Pca2_1 HfO2 (110) slab in vacuum (8 cation layers), c as the polar axis, biaxial strain of -1.5%, no adsorbates by one-shot HSE06 on r²SCAN+rVV10 orbitals and geometries (remark: this method missed its lab check; the k-mesh can miss a band edge) -> ionisation energy from the bulk band edge (mean of both faces) 7.01 eV
a free-standing (001) film of 6 cation layers cut from polar orthorhombic (Pca21) ZrO2, polar axis c, with 1 × (O replaced by N on the positive face and O replaced by F on the negative face) per 27 Å² cell by one-shot HSE06 on r²SCAN+rVV10 orbitals and geometries (remark: not checked against measurements; the k-mesh can miss a band edge) -> ionisation energy of the positively polarised face 8.06 eV, ionisation energy I of the surface with negative bound charge 7.55 eV, electron affinity of the positive polar surface 3.69 eV, Eea (negatively polarised face) 3.18 eV, calculated electronic band gap (counting any surface states) 4.4 eV
unsupported 8-cation-layer Hf0.5Zr0.5O2 (101) slab cleaved from the tetragonal P42/nmc phase, indexed on a 3.6 × 3.6 × 5.2 Å cell, Hf and Zr in alternate planes, in-plane lattice relaxed, with areas as cut, bare by r²SCAN+rVV10 (remark: not checked against measurements; the k-mesh can miss a band edge) -> IE (higher-E_vac face) 7.36 eV, IE (lower-E_vac face) 7.11 eV, electron affinity Eea of the termination with the higher vacuum energy 3.05 eV, EEA on the low-vacuum-level side of the slab 2.80 eV, calculated electronic band gap (counting any surface states) 4.3 eV